First-principles data

crystal & case & theory & remark & result \\
\hline
amorphous Al2O3 on amorphous InGaZn4O7 & O atom (bonded to 3 Al at 1.83 Å; 2.5 Å from the defect's centre; 5.0 Å into the amorphous Al2O3 from the interface) at an O vacancy with added N (charge -1; 5.3 Å into the amorphous Al2O3 from the interface) in a stack & HSE06 ΔSCF & atoms' shifts narrowly missed their lab check; one small model of the interface & O 1s BE shift (reference: mean peak position inside the amorphous Al2O3, defect absent) -1.58 eV \\
a-In–Ga–Zn–O with cation ratio In:Ga:Zn = 1:1:4 & O atom (of a hydroxyl; neighbours Ga at 1.87 Å (which has 4 O), Zn at 2.10 Å (4 O), Zn at 2.25 Å (4 O); H at 0.986 Å; 0.99 Å from the defect) at interstitial H (charge -1; as a hydroxyl; nearest metals Ga at 2.4 Å, Ga at 2.6 Å, Ga at 2.6 Å, Zn at 2.7 Å and Zn at 2.8 Å) & HSE06 ΔSCF on r²SCAN geometries & a learned potential made the glass; it may ionize in a larger cell; metals trap two of the electrons, and in HSE06 such forms are almost never as stable as charge +1; includes a lasting rearrangement of the glass; without the cell's charged background, about 0.2 eV higher per unit of positive charge & O 1s BE shift vs. mean O BE of the defect-free film 2.05 eV \\
hydroxyl-terminated hexagonal La2O3(0001) with a surface OH density of 10.0 nm⁻² & surface O atom (bonded to H and La, and to Al of the adsorbate; donating an H bond to O; 0.4 Å above the adsorbate-free surface's top heavy atom) beside the adsorbed product of the step O-H* + O-AlEt2* → (O)2AlEt* + C2H6 (earlier: AlEt3 monomer binds at O-H and loses Et as C2H6), surface coverage 0.83 nm⁻² & HSE06 ΔSCF on r²SCAN+rVV10 geometries & its lab check passed, but had no case like this; one of several forms of this termination; the surface is metastable, as it has a lower form; the substrate's O line converged slowly; the product may have lower forms; a little less sure, as it converged slowly & O 1s binding energy shift relative to the substrate peak 2.64 eV \\
amorphous Al2O3 on an amorphous In3GaZn2O8 substrate & O atom (bonded to 3 Al at 1.79 to 1.86 Å; 2.7 Å from the defect's centre; 1.2 Å into the amorphous Al2O3 from the interface) at an O vacancy (charge 0; 1.1 Å into the amorphous In3GaZn2O8 from the interface) in a stack & HSE06 ΔSCF & atoms' shifts narrowly missed their lab check; one small model of the interface; includes a wider rearrangement of the stack; atoms move off their sites & change in the same atom's O 1s binding energy on introducing the defect -0.16 eV \\
amorphous HfO2 on an amorphous SiO2 substrate & O atom (bonded to 1 Si at 1.59 Å and 1 Hf at 2.02 Å with an angle of 160°; 5.0 Å from the defect's centre; 0.2 Å into the amorphous SiO2 from the interface) at interstitial O (charge -2; 1.4 Å into the amorphous SiO2 from the interface) in a stack & r²SCAN ΔSCF on HSE06 geometries & atoms' shifts narrowly missed their lab check; one small model of the interface; includes a wider rearrangement of the stack; a lower structure may be missing; includes this model's interface dipole & O 1s BE shift (reference: mean peak position inside the amorphous HfO2, defect absent) -0.01 eV \\
a-SiO2 on a-InGaZnO4 (model 2) & O atom (bonded to 1 H at 1.01 Å, 1 Ga at 1.89 Å and 1 In at 2.19 Å; bonded to the added H; 4.7 Å into the amorphous InGaZnO4 from the interface) at Al on Ga's site with added H (charge +1; 6.3 Å into the amorphous InGaZnO4 from the interface) in a stack & HSE06 ΔSCF & atoms' shifts narrowly missed their lab check; one small model of the interface; includes a wider rearrangement of the stack & change in the same atom's O 1s binding energy on introducing the defect 1.80 eV \\
monoclinic zirconia & defect pair of a Nb substitutional on Zr and an O self-interstitial (Nb_Zr–O_i), charge -1, atom: O with 1 Nb at 2.01 Å, 2 Zr at 2.18 to 2.25 Å and 5 O at 2.30 to 2.59 Å, part of the defect & HSE06 ΔSCF on r²SCAN geometries & such values missed their lab check & O 1s binding energy minus its site-averaged value in the defect-free lattice -0.85 eV \\
low-density amorphous InGaZnO4 (5.24 g/cm³) & O atom (of those within 4 Å) whose 1s level changes most at an O vacancy holding one H (charge -1; with two electrons trapped on metals) & HSE06 ΔSCF on r²SCAN geometries & not checked against measurements; a learned potential made the glass; without the cell's charged background, about 0.2 eV higher per unit of positive charge; some sites may ionize in a larger cell; some sites include a lasting rearrangement of the glass; most sites are probably less stable than at charge +1 & mean shift in O 1s core-electron binding energy (ΔCEBE) across 30 sites, measured from the oxygen average in the defect-free film -0.24 eV; lowest O 1s core-level shift among 30 sites, relative to the mean O 1s binding energy of the defect-free film -1.12 eV; highest O 1s core-level shift among 30 sites, relative to the mean O 1s binding energy of the defect-free film 0.82 eV; O 1s core-level binding energy shift relative to the O average in the defect-free film, averaged over the 3 sites bonded to 1 Ga and 2 Zn 0.13 eV; O 1s core-level binding energy shift relative to the O average in the defect-free film, averaged over the 4 sites bonded to 2 In and 1 Ga -0.11 eV \\
amorphous Al2O3 on (-201) β-Ga2O3 & O atom (bonded to 3 Al at 1.74 to 1.90 Å; 2.6 Å from the defect's centre; 4.7 Å into the amorphous Al2O3 from the other interface) at an O vacancy (charge +2; 5.4 Å into the amorphous Al2O3 from the interface) in a stack & HSE06 ΔSCF & atoms' shifts narrowly missed their lab check; one small model of the interface; the glass has partly ordered; includes a wider rearrangement of the stack; atoms move off their sites; includes this model's interface dipole & core-level O 1s binding-energy shift relative to the mean line inside the β-Ga2O3 without the defect 0.66 eV \\
Ge(001) with an overlayer of HfO2 & O atom (bonded to 3 Hf at 2.06 to 2.19 Å; 3.7 Å from the defect's centre; 1.9 Å into the amorphous HfO2 from the interface) at a Ge dangling bond (backed by three Ge) (charge 0; spin moment 1 μB; 0.4 Å into the Ge from the interface) in a stack & r²SCAN ΔSCF on HSE06 geometries & atoms' shifts narrowly missed their lab check; one small model of the interface; the mean of any spin-split line; includes a wider rearrangement of the stack & O 1s BE shift (reference: mean peak position inside the amorphous HfO2, defect absent) -0.67 eV \\
amorphous Al2O3 on amorphous InGaZnO4 & O atom (bonded to 2 Ga at 1.89 to 1.97 Å and 1 Zn at 2.03 Å; 2.3 Å from the defect's centre; 2.3 Å into the amorphous InGaZnO4 from the interface) at N on O's site with added H (charge 0; 0.7 Å into the amorphous InGaZnO4 from the interface) in a stack & HSE06 ΔSCF & atoms' shifts narrowly missed their lab check; one small model of the interface; includes a wider rearrangement of the stack & O 1s BE shift (reference: mean peak position inside the amorphous InGaZnO4, defect absent) -0.55 eV \\
bare anatase TiO2(101) & O atom (bonded to 2 H, and to Ti of the surface; donating 2 H bonds to O) of intact adsorbed H2O, coverage 0.86 per nm² & HSE06 ΔSCF on r²SCAN+rVV10 geometries & not checked against measurements & EB(O 1s) − EB(O 1s of O bonded to 2 H in gas-phase H2O) -0.45 eV \\